Simulation summary

Q: What does DFT-r2SCAN give for AlIn3P4 [P-43m]?
A: The formation energy from the elements is -0.46 eV per atom.